{"formula": "gas-phase reaction Sc(acac)3 + H2O → Sc(OH)(acac)2 + Hacac", "case": "acac: acetylacetonato", "xc": "r2SCAN-D4//PBE0-D3(BJ)", "remark": "not checked against measurements", "reaction enthalpy change, ΔH_rxn (298 K) [kJ mol⁻¹]": 79.3}
{"formula": "gas-phase dissociation ZnMe(hmds)⁻ → ZnMe⁻ + hmds", "case": "hmds: bis(trimethylsilyl)amido", "xc": "ωB97M-V//ωB97X-D3(BJ)", "remark": "not checked against measurements; the ion is at best metastable", "energy of dissociation at 0 K [eV]": 3.13}
{"formula": "aluminum arsenide", "case": "Ag interstitial", "xc": "r2SCAN with HSE06 band edges", "remark": "a lower state may be missing", "highest thermodynamically stable charge state [e]": 1, "lowest thermodynamically stable charge state [e]": 0.00}
{"formula": "gas-phase reaction Al(CH3CH(CH3)O)(CH3)2 + Si(OH)(OSiH3)3 → Al(OSi(OSiH3)3)(CH3CH(CH3)O)(CH3) + CH4", "case": "second reactant: a molecular model of a lone silanol; surface modeled: silica", "xc": "ωB97X-D3(BJ)", "distance between the Al and C atoms of the reacting bond in the first reactant [angstrom]": 1.95, "BO_Mayer(Al–C) of the reacting bond in reactant 1": 1.08, "Hirshfeld charge of Al in the first reactant [e]": 0.61, "reacting H-O bond distance in reactant 2 [angstrom]": 0.96, "Mayer's bond order for the reacting hydrogen-oxygen bond in the second-listed reactant": 0.93}